Computed values

| formula | space group | case | method | remark | result |
|---|---|---|---|---|---|
| rhombohedral InGa2BAs4(11-20) | R3m | film thickness 9.8 Å | DFT-PBEsol | - | electron affinity (EA) 4.27 eV |
| monoclinic ordered TaWS0.5Se3.5 | Pm | In-for-W substitution (InW) (next to 2 S and 4 Se), 1 out of 8 | SOGGA11 | - | average DOS within approximately ±0.4 eV of the Fermi level 0.401 states/eV per atom |
| hexagonal Hf3Ti7Ga3Sb3 | P-62m | As-for-Sb substitution (AsSb), 1 out of 6 | DFT-r2SCAN | - | lattice constant a 7.921 Å; unit cell dimension c 5.334 Å; ⟨d⟩ from the doped site to its 11 NNs 2.816 Å; per-atom volume change ΔV/V0 -1.397 % |
| In2AlTe4 | I-42m | neutral Te vacancy, 28-atom cell | DFT-HSE06 | - | average DOS within approximately ±0.4 eV of the Fermi level 0.212 states/eV per atom |
| orthorhombic Cs2ZrO3 (cesium zirconate) | Cmcm | Sc-for-Zr substitution (ScZr), 1 out of 6 | PET-OMat-S+D3(BJ) (machine-learned potential) | - | substitutional energy 2.11 eV |
| orthorhombic ordered Hg0.25Zn0.75S0.25Te0.75(0 1 0) | Amm2 | film thickness 21.2 Å | DFT-r2SCAN | - | valence band maximum below the vacuum level 5.43 eV |
| monoclinic Mo3Al8(1 0 0) | C2/m | film thickness 13.5 Å | HSEsol | - | WF 4.06 eV |
| CdZn4S3Se2 | I-4m2 | (100) surface, 3.9 Å film | vdW-DF-C09 | doubtful: it includes the strain energy of another functional's geometry | E_surf 0.59 J m⁻² |
| rhombohedral BiAlO3 | R3c | Ca substituting for Bi, 1 in 8 | TASK | - | computed largest gap near EF 4.403 eV; computed HOMO-LUMO gap 0.000 eV |
| Pr2O2S | P-3m1 | - | DFT-HSE06 | doubtful | computed band gap 2.98 eV |
| hexagonal Zr2BiAs | P63/mmc | Mg-for-Bi substitution (MgBi), 1 out of 8 | r²SCAN+SOC | doubtful: it includes the strain energy of another functional's geometry | substitutional energy 2.36 eV |
| tetragonal ScNb2Rh9 | P4/mmm | neutral antisite Nb on the Rh sublattice (NbRh) (site 4 of 4), 48-atom supercell | DFT-r2SCAN | - | average nearest-neighbor outward relaxation at the defect site 0.035 Å; greatest distance moved by any host atom 0.237 Å |
| Pd6Cu5Ge | Cmmm | (010) surface, 6.3 Å film | DFT-r2SCAN | - | average nearest-neighbour interatomic distance 2.536 Å; slab thickness between the outermost nuclei 4.466 Å; separation of the closest pair of atoms 2.490 Å |
| monoclinic Ga3B5N4As4 | Cm | neutral antisite Ga on the As sublattice (GaAs) (site 4 of 4), 32-atom supercell | DFT (LDA) | - | average DOS within approximately ±0.4 eV of the Fermi level 0.068 states/eV per atom |
| rhombohedral Pd6Ga6AlCd2 | R-3 | - | DFT-PBEsol | - | formation energy -0.50 eV/atom |
| triclinic Hf2FeCo3Ni3 | P1 | - | DFT-PBEsol | - | V/N 12.3 Å3/atom |
| monoclinic ordered MoSe1.5Te0.5 | C2/m | sheet, 1L nanosheet | r²SCAN+D3(BJ) | - | conduction-band effective mass 0.59 m_e |
| ScIrCoSn | F-43m | - | SevenNet-l3i5 (machine-learned potential) | - | V/N 16.1 Å3/atom |
| hexagonal Sc3Ir2CoSn3 | P-62m | Zr-for-Sc substitution (ZrSc), 1 out of 9 | DFT-r2SCAN | - | substitutional energy 0.06 eV |
| CeCoGeH | - | (100) film, about 10 Å thick, with La for the outermost Ce | DFT-r2SCAN | - | average DOS within approximately ±0.2 eV of the Fermi level 0.549 states/eV per atom |
| monoclinic ZrSn2SSe5 | Cm | sheet, 1L nanosheet | r²SCAN+D3(BJ) | - | valence band maximum below the vacuum level 6.23 eV |
| cubic ordered Zr0.5Ti0.5Fe2Zn20 | F-43m | - | DFT-PBEsol | - | incompressibility 116 GPa |
| SnGeSi6 | Pmm2 | In substituting for Ge, 1 in 4 | PET-MAD-S 1.6 (machine-learned potential) | - | substitutional energy 0.88 eV |
| thortveitite-type cadmium pyrovanadate | - | - | MVS | - | orientationally averaged effective hole mass (harmonic average) 2.126 m_e |
| monoclinic Zr2TaC2 | C2/c | neutral Zr interstitial (Zr_i), 30-atom supercell | DFT-PBEsol | - | average DOS within approximately ±0.4 eV of the Fermi level 0.390 states/eV per atom |
| monoclinic TaW3Se5Te3 | Pm | neutral antisite Ta on the W sublattice (TaW) (next to 3 Se and 3 Te), pure-element reservoirs, 24-atom supercell | DFT-r2SCAN | doubtful: it includes the strain energy of another functional's geometry | defect formation enthalpy ΔHf -0.87 eV |
| rhombohedral Ag3CuF8 | R-3m | Zn-for-Cu substitution (ZnCu), 1 out of 4 | PET-OMat-S (machine-learned potential) | - | substitutional energy -1.98 eV |
| trigonal Ti2Mo5CrN8 | P3m1 | - | optPBE-vdW | - | average DOS within approximately ±0.4 eV of the Fermi level 0.536 states/eV per atom; spin polarization around the Fermi energy 3.92 %; maximum site-projected spin moment 0.385 μB |
| monoclinic Ti6VRh5 | C2/m | Cu-for-Rh substitution (Cu_Rh) (next to 4 Rh, 8 Ti and 2 V), 1 out of 15 | PET-OMat-S (machine-learned potential) | - | substitutional energy 1.53 eV |
| Ga8As3Sb5 | P1 | neutral Ga vacancy (site 6 of 8), 32-atom cell | DFT-PBEsol | - | average DOS within approximately ±0.4 eV of the Fermi level 0.235 states/eV per atom |
| tetragonal Ca5Mg4Y(1 0 1) | P4/mmm | film thickness 7.6 Å | DFT-r2SCAN | - | E_surf 0.71 J m⁻² |
| cubic titanium carbide | - | Ge-for-Ti substitution (GeTi), 1 out of 16 | rev-vdW-DF2 | - | average DOS within approximately ±0.4 eV of the Fermi level 0.182 states/eV per atom |